Simulation summary

At the r2SCAN+rVV10 level, O5OsSb in P21/c shows a calculated density of 8.39 g/cm^3, a cohesion energy of 4.95 eV atom⁻¹ and a density of states at the Fermi level of 0.035 per eV per atom.
According to r2SCAN+rVV10, Sb2Zn3 in P42/nmc (ISPIN = 1) has a calculated density of 6.02 g/cm^3, a cohesion energy of 2.13 eV atom⁻¹ and a density of states at the Fermi level of 0.033 per eV per atom. As measured, Sb2Zn3 (orthorhombic) has a density of 6.33 g/cm³.